Calculated properties

Task: estimate the r²SCAN+rVV10 and r²SCAN result for AgInTeSe (I212121).
Answer: conduction-band Fröhlich electron–phonon coupling constant 0.165, stabilisation energy of the electron polaron 3.5 meV, conduction-band polaron mass 0.063 m0, Fröhlich polaron coupling constant for holes 0.397, hole-polaron binding energy Eb 8.4 meV and mean energy of the longitudinal polar phonons 21 meV

Task: estimate the r²SCAN + SOC result for barium gallium tin hydride (BaGaSnH) (P3m1) (remark: The undoped crystal's own electrons and holes change the coefficient by 10 μV/K or more up to 10¹⁸ per cm³ at 600 K and up to 10¹⁹ at 900 K, and the second set's often at heavier doping and lower temperature too. Those values hang on the gap, and on giving electrons and holes the same relaxation time. r2SCAN usually makes a gap too narrow. HSE06 gives these bands a gap of 0.69 eV).
Answer: intrinsic thermopower at 300 K -304 μV K⁻¹, intrinsic thermopower at 600 K -188 μV K⁻¹ and intrinsic thermopower at 900 K -146 μV K⁻¹

Task: estimate the DFT-HSE06 result for rubidium silver tantalum sulfide (Rb₂AgTaS₄) (Fddd).
Answer: high-frequency dielectric constant 3.75, refractive index 1.94, optical anisotropy Δn 0.247, reflectance R (hν < Eg) 0.102 and clamped-ion polarisability 26.5 Å³ per formula unit

Q: What does DFT-r2SCAN give for zinc tin sulfide (Zn₂SnS₄) (I4̄2m) (remark: signs depend on the cell's orientation)?
A: The piezoelectric strain coefficient d14 is -3.6 pC/N and the piezoelectric strain coefficient d36 is -6.5 pC/N.